alpha-alumina, technetium-on-aluminum substitution (Tc_Al), charge +2, spin 1, about C1 symmetry, nucleus: Al with 6 O at 1.84 to 1.96 Å, 3.32 Å from the atom with the most spin | r2SCAN on HSE06 geometries (remark: the isotropic part lacks core polarization) | a_iso(²⁷Al): 7.74 MHz | ²⁷Al anisotropic hyperfine constant b (A∥ = a + 2b): 1.10 MHz
2H-aluminum nitride, scandium-on-aluminum substitution next to a boron-on-aluminum substitution (Sc_Al–B_Al), charge -1, spin 1/2, about C1 symmetry, nucleus: Al with 4 N at 1.90 to 1.94 Å, 2.84 Å from the atom with the most spin | PBEsol on HSE06 geometries (remark: the isotropic part lacks core polarization) | a_iso(²⁷Al): 31.4 MHz | ²⁷Al anisotropic hyperfine constant b (A∥ = a + 2b): 6.44 MHz